DFT results

| formula | system | theory | remark | result |
|---|---|---|---|---|
| a-InGaZnO4 at a low density of 5.24 g/cm³ | Zn atom (bonded to 4 O; 3.80 Å from the defect) at interstitial H (charge -1; as a hydroxyl; nearest metals Ga at 2.5 Å, Ga at 2.7 Å, In at 2.7 Å, Ga at 3.3 Å and Zn at 3.3 Å) | HSE06 on r2SCAN geometries | such values missed their lab check; a learned potential made the glass; metals trap two of the electrons, and in HSE06 such forms are almost never as stable as charge +1; includes a lasting rearrangement of the glass | ⁶⁷Zn quadrupolar coupling constant C_Q 40.3 MHz |
| amorphous In-Ga-Zn-O (In:Ga:Zn = 3:1:2) | Zn atom (bonded to 5 O at 1.97 to 2.15 Å), no defects, quench #7 | HSE06 on r2SCAN geometries | such values missed their lab check; a learned potential made the glass | ⁶⁷Zn quadrupolar coupling constant C_Q -16.5 MHz |
| a-In-Zn-O (cation ratio In:Zn = 1:5) | Zn atom (bonded to 4 O; 2.50 Å from the defect) at an O vacancy holding two H (charge +2; as one H on metal and a hydroxyl; the missing O was bonded to 1 In and 3 Zn; nearest metals Zn at 1.9 Å, Zn at 2.2 Å, In at 2.3 Å, Zn at 2.8 Å and Zn at 3.1 Å) | r2SCAN | such values missed their lab check; a learned potential made the glass | ⁶⁷Zn quadrupolar coupling constant C_Q -20.9 MHz; EFG tensor asymmetry 0.84 |
| amorphous In-Zn oxide (In:Zn = 1:3) | Zn atom (bonded to 4 O at 1.94 to 2.06 Å), defect-free, quenched sample 2 | r2SCAN | such values missed their lab check; a learned potential made the glass | ⁶⁷Zn quadrupolar coupling constant C_Q -17.0 MHz; EFG tensor asymmetry 0.57 |
| amorphous In-Ga-Zn-O (In:Ga:Zn = 2:1:1) | Zn atom (bonded to 4 O; 3.84 Å from the defect) at an O vacancy (charge +2; the missing O was bonded to 1 In, 1 Ga and 2 Zn; nearest metals Zn at 1.9 Å, Ga at 2.0 Å, In at 2.0 Å, Zn at 2.7 Å and Zn at 3.7 Å) | LAK on r2SCAN geometries | such values missed their lab check; a learned potential made the glass; includes a lasting rearrangement of the glass | ⁶⁷Zn quadrupolar coupling constant C_Q -12.5 MHz |
| amorphous In-Ga-Zn-O (In:Ga:Zn = 4:2:3) | Zn atom (bonded to 3 O and 1 H; to 4 O without the defect; 2.13 Å from the defect) at an O vacancy holding one H (charge -1; as H on metal; the missing O was bonded to 1 In, 1 Ga and 1 Zn; nearest metals Zn at 1.8 Å, In at 1.8 Å, In at 2.8 Å, In at 2.9 Å and Ga at 3.1 Å) | r2SCAN | such values missed their lab check; a learned potential made the glass; metals trap two of the electrons, and in HSE06 such forms are almost never as stable as charge +1 | ⁶⁷Zn quadrupolar coupling constant C_Q -46.3 MHz; EFG tensor asymmetry 0.68 |
| a-Ga-Zn-O (cation ratio Ga:Zn = 1:2) | Zn atom (bonded to 4 O; 2.62 Å from the defect) at an O vacancy holding one H (charge -1; as H on metal; the missing O was bonded to 2 Ga and 2 Zn; nearest metals Ga at 1.8 Å, Zn at 2.6 Å, Zn at 2.8 Å, Zn at 3.3 Å and Zn at 3.4 Å) | r2SCAN | such values missed their lab check; a learned potential made the glass; metals trap two of the electrons, and in HSE06 such forms are almost never as stable as charge +1; includes a lasting rearrangement of the glass; the sign means little, as η is near 1 | ⁶⁷Zn quadrupolar coupling constant C_Q 24.4 MHz; EFG tensor asymmetry 0.98 |
| a-In-Zn-O (cation ratio In:Zn = 1:2) | Zn atom (bonded to 4 O; 2.54 Å from the defect) at an O vacancy (charge 0; the missing O was bonded to 2 In and 3 Zn; nearest metals Zn at 2.0 Å, In at 2.0 Å, Zn at 2.1 Å, In at 2.2 Å and Zn at 2.5 Å) | LAK on r2SCAN geometries | such values missed their lab check; a learned potential made the glass; it may ionize in a larger cell | ⁶⁷Zn quadrupolar coupling constant C_Q 14.5 MHz |
| amorphous In-Ga-Zn-O (In:Ga:Zn = 1:1:2) | Zn atom (bonded to 4 O at 1.95 to 2.17 Å), no defects, quench #6 | HSE06 on r2SCAN geometries | such values missed their lab check; a learned potential made the glass | ⁶⁷Zn quadrupolar coupling constant C_Q 30.7 MHz |
| a-Ga-Zn-O (cation ratio Ga:Zn = 1:5) | Zn atom (bonded to 3 O; 3.86 Å from the defect) at an O vacancy holding one H (charge -1; as H on metal; the missing O was bonded to 4 Zn; nearest metals Zn at 1.7 Å, Zn at 2.1 Å, Zn at 2.2 Å, Zn at 2.7 Å and Ga at 3.1 Å) | LAK on r2SCAN geometries | such values missed their lab check; a learned potential made the glass; it may ionize in a larger cell; metals trap two of the electrons, and in HSE06 such forms are almost never as stable as charge +1 | ⁶⁷Zn quadrupolar coupling constant C_Q 45.7 MHz |
| amorphous Ga-Zn oxide (Ga:Zn = 1:1) | Zn atom (bonded to 4 O; 3.99 Å from the defect) at an O vacancy (charge +2; the missing O was bonded to 1 Ga and 2 Zn; nearest metals Ga at 1.8 Å, Zn at 2.1 Å, Zn at 2.2 Å, Ga at 3.2 Å and Zn at 3.5 Å) | LAK on r2SCAN geometries | such values missed their lab check; a learned potential made the glass | ⁶⁷Zn quadrupolar coupling constant C_Q 21.8 MHz |
| a-In-Zn-O (cation ratio In:Zn = 1:1) | Zn atom (bonded to 5 O at 1.98 to 2.14 Å), no defects, quench #2 | LAK on r2SCAN geometries | such values missed their lab check; a learned potential made the glass | ⁶⁷Zn quadrupolar coupling constant C_Q 14.4 MHz |